GGA-PBEsol predicts that yttrium copper sulfide (Y2Cu2S) [P-6m2] has an average DOS within approximately ±0.2 eV of the Fermi level of 0.597 states/eV per atom.
GGA-PBEsol predicts that intermetallic Ta3Ag [Cmmm] (at 8 GPa) has an average DOS within approximately ±0.2 eV of the Fermi level of 0.752 states/eV per atom, a mean Fermi velocity ⟨vF⟩ of 4.233 10⁵ m/s, a GH of 68.92 GPa, an isotropic Young's modulus in the Voigt–Reuss–Hill (VRH) scheme of 187.1 GPa, an isotropic Poisson ratio (VRH) of 0.357 and a longitudinal wave velocity of the polycrystalline aggregate of 4.380 km s⁻¹.
HSE predicts that scandium zirconium nitride (Sc4ZrN5) [I4/m] (+1% biaxial strain in the (100) plane, other dimensions held) has an average DOS within approximately ±0.2 eV of the Fermi level of 0.126 states/eV per atom, a strain energy per atom of 3.962 meV atom⁻¹ and a direction-averaged in-plane stress σip (positive for tension) of 5.426 GPa.
MS1 predicts that Y2MnNi4As3 [P-4m2] has an average DOS within approximately ±0.2 eV of the Fermi level of 0.544 states/eV per atom, a spin polarisation in the vicinity of the Fermi level of 3.06 % and a largest on-site spin moment of 3.638 μ_B.
MS-B86bl gives CoPtAs [F-43m] an average DOS within approximately ±0.2 eV of the Fermi level of 0.546 states/eV per atom, a mean Fermi velocity ⟨vF⟩ of 5.526 10⁵ m/s, a spin polarisation in the vicinity of the Fermi level of 27.74 % and a largest on-site spin moment of 0.974 μ_B.
GGA-PBEsol gives Ca3Cd [Cmcm] an average DOS within approximately ±0.2 eV of the Fermi level of 1.129 states/eV per atom.
rev-vdW-DF2 predicts that 2H-NbS2 [P63/mmc] (+2.25% biaxial strain in the (0001) plane, other dimensions held) has an average DOS within approximately ±0.2 eV of the Fermi level of 0.991 states/eV per atom, a strain energy per atom of 13.16 meV atom⁻¹ and a direction-averaged in-plane stress σip (positive for tension) of 5.008 GPa.
GGA-PBEsol gives Ir1 La4 S2 Se1 [P2/m] an average DOS within approximately ±0.2 eV of the Fermi level of 0.735 states/eV per atom.
r²SCAN+rVV10 predicts that intermetallic Ni2AuAgSn4 [P2/m] has an average DOS within approximately ±0.2 eV of the Fermi level of 0.414 states/eV per atom.
rev-vdW-DF2 gives C1 Mn2 P2 Sr2 [C2/m] an average DOS within approximately ±0.2 eV of the Fermi level of 0.652 states/eV per atom.
BEEF-vdW gives intermetallic BaSr4Ca [Amm2] an average DOS within approximately ±0.2 eV of the Fermi level of 1.471 states/eV per atom.
GGA-PBEsol predicts that intermetallic Ta3Mn2Ag [P4/mmm] has an average DOS within approximately ±0.2 eV of the Fermi level of 0.683 states/eV per atom, a GH of 82.17 GPa, an isotropic Young's modulus in the Voigt–Reuss–Hill (VRH) scheme of 218.2 GPa, a C11 of 373.3 GPa, a C12 of 134.2 GPa and a C13 of 154.2 GPa.
MGGAC gives A15 Mo3Al [Pm-3n] (+2.25% biaxial strain in the (111) plane) (remark: doubtful: the average over energy may be far from the value at the Fermi level itself, and can even change the other way) an average DOS within approximately ±0.2 eV of the Fermi level of 0.477 states/eV per atom.
HSE predicts that intermetallic Ti2Pt3Ni3 [Pmmm] (remark: doubtful: the average over energy may be far from the value at the Fermi level itself, and can even change the other way) has an average DOS within approximately ±0.2 eV of the Fermi level of 0.153 states/eV per atom.
DFT-LDA gives C2 Ga1 Nb4 P1 [P-6m2] (at 4.5 GPa) an average DOS within approximately ±0.2 eV of the Fermi level of 0.370 states/eV per atom.
r²SCAN gives intermetallic TaRhCoPt [Pmmm] (+1% uniaxial strain along [001], other dimensions held) an average DOS within approximately ±0.2 eV of the Fermi level of 0.304 states/eV per atom, a mean Fermi velocity ⟨vF⟩ of 3.719 10⁵ m/s, a spin polarisation in the vicinity of the Fermi level of -64.74 %, a largest on-site spin moment of 1.249 μ_B, a strain energy per atom of 1.752 meV atom⁻¹ and a tension-positive uniaxial stress of 3.987 GPa.
SCAN predicts that intermetallic Nb2Cu [P63/mmc] has an average DOS within approximately ±0.2 eV of the Fermi level of 0.867 states/eV per atom.
OFR2 predicts that Cr4Mg [I4/m] has an average DOS within approximately ±0.2 eV of the Fermi level of 0.831 states/eV per atom.
sX-LDA gives ruthenium palladium nickel silicide (RuPd2NiSi4) [Pm] an average DOS within approximately ±0.2 eV of the Fermi level of 0.153 states/eV per atom.
WC gives calcium gold zinc germanide (CaAuZn2Ge) [I4mm] an average DOS within approximately ±0.2 eV of the Fermi level of 0.344 states/eV per atom.
HSE predicts that intermetallic LuHgSn2 [P4/nmm] has an average DOS within approximately ±0.2 eV of the Fermi level of 0.414 states/eV per atom.
MS-B86bl gives Fe2SnSi [P4/mmm] (on the lattice of Fe2GaSi) an average DOS within approximately ±0.2 eV of the Fermi level of 0.221 states/eV per atom and a mean Fermi velocity ⟨vF⟩ of 4.252 10⁵ m/s.
GAM predicts that titanium copper boride (TiCuB) [P-3m1] has an average DOS within approximately ±0.2 eV of the Fermi level of 0.475 states/eV per atom.
TPSS gives hafnium titanium vanadium nitride (HfTiV2N4) [Pmm2] (-1.6% uniaxial strain along [001]) an average DOS within approximately ±0.2 eV of the Fermi level of 0.609 states/eV per atom.
HISS predicts that B2 PdAl [Pm-3m] (-0.5% uniaxial strain along [111]) has an average DOS within approximately ±0.2 eV of the Fermi level of 0.243 states/eV per atom, a mean Fermi velocity ⟨vF⟩ of 13.44 10⁵ m/s, a strain energy per atom of 0.184 meV atom⁻¹ and a tension-positive uniaxial stress of -0.851 GPa.
HSE gives ZrNiCuIn [F-43m] an average DOS within approximately ±0.2 eV of the Fermi level of 0.263 states/eV per atom and a mean Fermi velocity ⟨vF⟩ of 5.940 10⁵ m/s.
DFT-LDA predicts that tantalum selenide (Ta2Se) [P4/nmm] (-2% biaxial strain in the (001) plane) has an average DOS within approximately ±0.2 eV of the Fermi level of 0.726 states/eV per atom.
GGA-PBEsol gives zirconium sulfide (ZrS) [P4/nmm] (+3% biaxial strain in the (110) plane) an average DOS within approximately ±0.2 eV of the Fermi level of 0.703 states/eV per atom, a mean Fermi velocity ⟨vF⟩ of 4.659 10⁵ m/s, a strain energy per atom of 28.57 meV atom⁻¹ and a direction-averaged in-plane stress σip (positive for tension) of 7.979 GPa.
HSE predicts that barium bismuth oxide (BaBiO3) [Pm-3m] (at 16 GPa) has an average DOS within approximately ±0.2 eV of the Fermi level of 0.112 states/eV per atom.
GGA-PBEsol gives Cd5 S1 Se4 [I4/m] an average DOS within approximately ±0.2 eV of the Fermi level of 0.297 states/eV per atom.
GGA-PBEsol gives intermetallic Pd3In4 [C2/m] an average DOS within approximately ±0.2 eV of the Fermi level of 0.381 states/eV per atom.
DFT-LDA gives CdZr2Mo [P4/mmm] an average DOS within approximately ±0.2 eV of the Fermi level of 0.812 states/eV per atom.